Computed values

Formula  Symmetry  Functional  Formation energy from the elements [eV/atom]
In$_4$Pd$_5$  P4/m, No. 83  r²SCAN  -0.47
H6Si2O  Imm2  PBE  -0.41